Simulation summary

At the r2SCAN meta-GGA level, cubic NiSi2 (space group Fm-3m) shows a B_0 of 163 GPa.

At the r2SCAN+U level, Rb2MnO4 (space group Pnma) (remark: the magnetic order is undecided) shows a magnetization M of 0.14 μB/atom.

At the r2SCAN meta-GGA level, Ca2LaAgF8 (space group P4/mmm) shows an E_f of -3.78 eV per atom.

At the r2SCAN meta-GGA level, Nb2In4C5 (space group R-3m) shows a magnetization M of 0.00 μB/atom.

At the r2SCAN meta-GGA level, ScNiB4 (space group Pbam) shows a density of 4.66 g/cc, a formation energy ΔE_cp relative to the most competing phases of -29 meV atom⁻¹, a cohesive energy of 6.18 eV per atom and a density of states at the Fermi energy of 0.30 per eV per atom.

At the Boltzmann equation in r2SCAN, with Li's mass set to 1 level, double perovskite NbLa2LiO6 (temperature: 300, mass of: Li, mass: 1.0) shows a relative coherence contribution to the lattice thermal conductivity at room temperature (BTE, r2SCAN, one element's mass changed) of 17.00 %, a relative weight of four-phonon processes in the scattering of heat-conducting phonons at room temperature after changing the mass of one atomic species (r2SCAN Boltzmann transport) of 7.0 %, a κ-weighted median phonon MFP at room temperature with mass substitution on one element (Boltzmann transport, r2SCAN meta-GGA) of 32.2 nm, an a-axis lattice thermal conductivity κ_lat at room temperature with mass substitution on one element (r2SCAN, phonon BTE) of 2.71 W/m-K, a b-direction κ_ph at room temperature from the Peierls–Boltzmann equation at the r²SCAN level, with one element assigned a different atomic mass of 1.91 W/m-K and a κ_ph ∥ c (300 K, phonon BTE, DFT-r2SCAN, modified mass for one element) of 2.63 W/m-K.

At the r2SCAN+rVV10 level, triclinic WYN2 (space group P-1) shows a magnetization M of 0.00 μB/atom.

At the r2SCAN meta-GGA level, trigonal YLi3As2 (space group P-3m1) shows a modulus of rigidity of 50 GPa and an elastic modulus of 116 GPa.

At the r2SCAN meta-GGA level, orthorhombic Pt5Co3 (space group Cmmm) shows an E_f of -0.13 eV per atom.

According to r2SCAN meta-GGA, orthorhombic LaAsTe (space group Pnma) has a r2SCAN electron-phonon coupling constant λ at a doping of 0.1 electrons per atom of 0.34, a logarithmic average phonon frequency ω_log at a doping of 0.1 electrons per atom in r2SCAN of 10.3 meV, an anisotropic T_c at a doping of 0.1 electrons per atom (r2SCAN) of 0.3 K and a r2SCAN-calculated critical temperature for superconductivity at an electron doping level of 0.1 per atom of 0.2 K.

At the r2SCAN meta-GGA level, monoclinic Nb2SrO6 shows a high-frequency dielectric constant ε_∞ (r2SCAN) of 4.71.

According to r2SCAN with independent particles and r2SCANh's gap, monoclinic Cu2GeS3 (gap: own, wavelength: 589, thickness: 500) has a variation of the optical absorption onset with polarisation of 0.13 eV, a linear absorption coefficient at a wavelength of 589 nm of 20.51 per μm, a maximum theoretical power conversion efficiency (PCE) of a solar absorber layer 500 nm thick of 31.2 % and an ion-clamped dielectric constant within the independent-particle approximation (IPA) of 9.27.

At the r2SCAN meta-GGA level, hexagonal Al2MnSi (space group P63/mmc) shows an average C_abs/V of a small sphere in water (λ = 400–700 nm) of 6.9 μm² per μm³.

According to HSE06 with spin-orbit coupling, triclinic TlTeS (space group P1) has a HSE06 spin-splitting energy ΔE at the CBM of 36 meV, a linear spin-splitting coefficient at the conduction band minimum (HSE06) of 0.54 eV Å, a Rashba contribution to the spin texture at the conduction band edge (HSE06) of 36 %, a proportion of conduction band edge spin polarization along one axis, HSE06 hybrid functional of 60 %, an overall single-axis fraction of the CBM spin texture (HSE06) of 59 % and a HSE06 VBM valley splitting of 0.000 meV.

At the r2SCAN meta-GGA level, a (012)-oriented surface of orthorhombic Pd4GeSb (space group Pnma) shows a WF of 4.56 eV.

According to r2SCAN meta-GGA, tetragonal Co3P (space group I-4) has a density of 8.11 g/cc, a formation energy ΔE_cp relative to the most competing phases of 84 meV atom⁻¹, a cohesive energy of 4.65 eV per atom and a density of states at the Fermi energy of 0.56 per eV per atom.

According to r2SCAN meta-GGA, a (331)-oriented surface of L21 ZnCo2Ge has a WF of 4.49 eV.

According to Ziman's formula (on r2SCAN's electron-phonon coupling, with PBEsol's spin-orbit correction), Y3Mg2Os (space group Cmmm) has a r2SCAN phonon-limited temperature coefficient of resistivity α at room temperature with any correction for spin-orbit coupling of 0.359 % per K.

At the r2SCAN meta-GGA level, orthorhombic MoRbSbO6 (space group Ima2) shows a lattice thermal conductivity κ_a at room temperature from r2SCAN BTE calculations of 2.43 W/m-K, a component of the lattice thermal conductivity tensor along b at room temperature (DFT-r2SCAN, BTE) of 1.96 W/m-K, a c-axis lattice thermal conductivity at room temperature from the Boltzmann transport equation with r2SCAN of 1.71 W/m-K, a phonon MFP at 50% of cumulative κ_L at room temperature from the Boltzmann transport equation with r2SCAN of 3.7 nm, a direction-averaged phonon thermal conductivity of the isotopically pure crystal at room temperature from the Boltzmann transport equation with r2SCAN of 2.04 W/m-K and a four-phonon scattering rate of heat-carrying phonons normalized to their total rate at room temperature (Boltzmann equation, r2SCAN functional) of 11.8 %.

At the r2SCAN meta-GGA level, trigonal In3Co2La9 (space group P-3m1) shows a mean atomic volume of 31.2 Å³ per atom.

According to r2SCAN meta-GGA, orthorhombic TlCo2Tb2 (space group Cmmm) has an E_f of -0.30 eV per atom.

At the r2SCAN, quasi-harmonic to first order level, Y2Zn15Ga2 (space group R-3m) shows a r²SCAN orientation-averaged coefficient of linear thermal expansion at room temperature of 18.6 ppm/K, a Grüneisen γ (300 K, r²SCAN) of 1.98 and a r2SCAN thermal pressure coefficient at room temperature of 5.02 MPa/K.

According to Boltzmann equation in r2SCAN, with Te's mass set to 79, cubic Ca4TeS3 (space group Pm-3m) (temperature: 300, grain: 20, mass of: Te, mass: 79.0) has a directionally averaged κ_L at room temperature from the r2SCAN phonon BTE with one element's mass altered of 5.99 W/m-K, a r2SCAN Boltzmann-transport lattice thermal conductivity κ_l along the best-conducting direction at room temperature after mass substitution on one element of 5.99 W/m-K, a lattice thermal conductivity along the least conductive direction at room temperature (BTE, r2SCAN, one element's atomic mass modified) of 5.99 W/m-K, a r2SCAN-BTE phonon thermal conductivity anisotropy factor (highest/lowest direction) at room temperature after changing the atomic mass of one element of 1.00, a κ_lat (avg., isotopically pure, 300 K, r2SCAN-BTE, mass of one element modified) of 6.09 W/m-K and an average frequency-normalised phonon broadening at room temperature from Boltzmann transport in r2SCAN with a modified mass for one element of 2.36 %.

According to PBEsol, with the gap widened to HSE06's, trigonal AlGaN2 (space group P3m1) has a high-frequency dielectric constant with the band gap corrected to the HSE06 value of 4.6 and a static relative permittivity ε_r with the bandgap opened to match HSE06 of 8.8.

At the r2SCAN meta-GGA level, rhombohedral Ra2MgB2O6 (space group R-3m) shows a mean atomic volume of 13.2 Å³ per atom.

At the r2SCAN meta-GGA level, tetragonal Cd3Ba4Na (space group P4/mmm) shows a B_0 of 15 GPa.

According to the bands' velocities (r2SCAN, with PBEsol's spin-orbit correction), trigonal Y3As2Te (space group P-3m1) has an unscreened plasma frequency (r2SCAN, spin-orbit corrected where applicable) of 3.41 eV.

At the r2SCAN+rVV10 level, a (001)-oriented surface of chalcopyrite SnCdP2 shows a surface formation energy of 0.85 J/m^2.

At the r2SCAN meta-GGA level, ullmannite-type IrBiSe shows a magnetization M of 0.00 μB/atom.

At the r2SCAN meta-GGA level, orthorhombic Re2Sc5C7 (space group Cmmm) shows a density of 6.63 g/cc, a formation energy ΔE_cp relative to the most competing phases of -82 meV atom⁻¹, a cohesive energy of 6.93 eV per atom and a density of states at the Fermi energy of 0.18 per eV per atom.

At the r2SCANh level, BaZnO2 (space group P3121) (remark: without LO-TO splitting) shows a maximum zone-center phonon frequency (no LO-TO splitting) of 640 cm^-1.

At the HSE06 hybrid DFT level, Mg4HgS5 (space group R3m) shows a calculated lowest direct bandgap of 2.31 eV.